Computed values

crystal & system & method & Hf-site substitutional solution enthalpy of Tc [eV] & E$_{sol}$(Tc_Hf) at the solubility limit [eV] & volume change per Tc atom substituting for Hf [Å3] \\
\hline
δ-hafnium nitride & dilute Tc impurity & r²SCAN & 2.39 & 2.59 & -2.6 \\